Q: What does DFT-r2SCAN give for Li5BrO6 in C2/m?
A: The effective electron mass at 2° to the [101] direction is 0.66 m_0, the electron effective mass along the b axis is 0.96 m_0 and the effective electron mass at 2° to the [10−1] direction is 1.6 m_0.

Q: What does DFT-r2SCAN give for PbSrGeO$_5$ in #15?
A: The electron effective mass m* along a direction tilted 18° from the reciprocal axis a* is 0.45 m_0 and the electron effective mass perpendicular to that direction is 0.40 m_0.